| formula | system | theory | remark | result |
|---|---|---|---|---|
| S segregated to the coincidence interface between W(001) and TiN(001) | substituting at the most open W lattice site, areal density one solute per 0.80 nm², 8:9 cell matching, rotation angle 45°, TiN in-plane strains of -0.2% and -0.2% | r²SCAN | not checked against measurements; an idealized interface, with no sites tried inside the TiN | segregation energy from a substitutional site in bulk W (negative if bound) -1.47 eV |
| Zr in bcc W at the Σ = 3 symmetric tilt boundary, GB plane (112), rotation axis [11̄0] | 1 solute atom per 0.74 nm² | PBEsol | the same calculation in r2SCAN missed its lab check | segregation energy from a substitutional site in bulk W (negative if bound) (most stable site) -0.02 eV |